HfCl4 adsorbed on a full inhibitor layer of 2,2,6,6-tetramethyl-3,5-heptanedione (enol) (bound by Hthd + OH* → C11H19O2* + H2O; 1.4 per nm²), less one molecule per cell, on non-crystalline SiO2 with 4.1 surface OH groups per square nanometer (1.45 nm² cell, gas at 10 Pa) was studied in transition-state theory on optB88-vdW//r²SCAN+rVV10 (remark: not checked against measurements; one patch of a glass that a learned potential made; the slab has a lower form; with estimated vibrations), where its lg θeq for molecular adsorption at 250 °C, with no reactions considered equals -0.1.
the (001) surface of θ (C2/m) Al2O3 (with water at a chemical potential of -1.5 eV from a free molecule's energy at 0 K, lowest termination found) was studied in r²SCAN+rVV10 (remark: not checked against measurements), where its water coverage equals 5.9 H2O per nm².
polar orthorhombic (Pca21) HfO2 with Si on 6.25% of the cation sites ((001) film at 0% biaxial strain, one quasi-random Hf30Si2O64 cell) was studied in DFT-PBEsol (remark: not checked against measurements), where its unit-cell parameter a equals 5.265 Å, its cell length b equals 4.988 Å and its unit-cell dimension along the c axis equals 5.015 Å.
Within r²SCAN on r²SCAN+rVV10 geometries, a C atom (bonded to 3 H and C; one of 4 alike) of intact adsorbed Hf(NEtMe)4 on pristine (-111) facet of m-HfO2 (coverage 0.76 per nm²) is found to have a ground-state partial charge on C from Bader analysis of 0.00 e, a Bader atomic charge q(C) in the core-hole final state, hole charge counted of -1.09 e, a ΔN_Bader of the adsorbate (core-hole state minus ground state, overestimates charge transfer) of 0.15 and a highest minus lowest initial-state C 1s core-level shift (CLS) among like atoms of 0.25 eV.
Si-H cleavage by HF(aq) in Si(OH)F2-H (3 further explicit waters, etchant at 1 mol/L, an alternative to the lowest path found, associative path) was studied in ωB97M-V/C-PCM//B3LYP-D4 (remark: this method missed its lab check), where its Gibbs free energy barrier at 25 °C (largest rise from the reactants or any preceding minimum) equals 74.4 kJ/mol.
Migration of the Al interstitial in HfN (#225) was studied in HSE06 on r²SCAN geometries (remark: not checked against measurements; a hybrid on so coarse a k-mesh is unreliable in a metal), where its migration barrier in all three dimensions equals 2.67 eV.
Within DFT-HSE06, Si-site Mg paired with a vacancy on the C sublattice in 4H-SiC (4H polytype, charge -1, spin 1/2, on the hexagonal site of C and the quasi-cubic site of Si, about Cs symmetry, nucleus: C with 4 Si at 1.88 to 1.91 Å, 1.88 Å from the atom with the most spin) is found to have a ¹³C isotropic hyperfine parameter a_iso of 18.9 MHz, an axial component b of the carbon-13 hyperfine tensor (A∥ = a + 2b) of 4.83 MHz, an integrated spin magnetization in the atom's Voronoi volume of 0.050 electrons, an atomic s spin population ρs (PAW sphere) of 0.003 electrons and a p-projected spin magnetization within the atom's PAW sphere of 0.021 electrons.
Within DFT-r2SCAN, an additional strontium atom in the amorphous SiO2 matrix (Fermi level at mid-gap) (remark: not checked against measurements; a learned potential made the glass) is found to have an energetically favored charge state of 2 e.